Crystal	Space group	Case	Method	Energy of on-top CO relative to the most favourable alternative site in the random-phase approximation [eV]
orthorhombic TaNiPd4Au4	Cmmm	(010) face, sites: 2	the study of adsorption in the RPA (on RPBE's orbitals and structures)	-0.27